Li3NbS4 (I-42m) | r2SCAN | theoretical smallest valence-to-conduction band separation at the same k-point: 2.95 eV
orthorhombic TiOCl2 (No. 44) | HSE06 | theoretical smallest valence-to-conduction band separation at the same k-point: 3.38 eV
tetragonal KAlBr4 (No. 88) | HSE06 | theoretical smallest valence-to-conduction band separation at the same k-point: 5.24 eV
hexagonal LiTcN2 (No. 194) | HSE06 | theoretical smallest valence-to-conduction band separation at the same k-point: 2.64 eV
BS (P42/m) | HSE06 | theoretical smallest valence-to-conduction band separation at the same k-point: 3.05 eV
tetragonal K4OBr2 (No. 139) | r²SCAN+rVV10 | theoretical smallest valence-to-conduction band separation at the same k-point: 1.31 eV
monoclinic Cd(SCN)2 (No. 6) | HSE06 | theoretical smallest valence-to-conduction band separation at the same k-point: 4.15 eV
trigonal TlAlMo2O8 (No. 147) | r2SCAN | theoretical smallest valence-to-conduction band separation at the same k-point: 4.47 eV
orthorhombic Th2(CN2)N2 (No. 64) | HSE06 | theoretical smallest valence-to-conduction band separation at the same k-point: 3.66 eV | theoretical band gap in the presence of spin-orbit coupling: 3.52 eV
LuCl3 (P63/mmc) | HSE06 | theoretical smallest valence-to-conduction band separation at the same k-point: 4.89 eV
AcTaO4 (Cmc21), no spin | r2SCAN | theoretical smallest valence-to-conduction band separation at the same k-point: 3.82 eV
tetragonal PbTiO3 (No. 99) | HSE06 | theoretical smallest valence-to-conduction band separation at the same k-point: 3.58 eV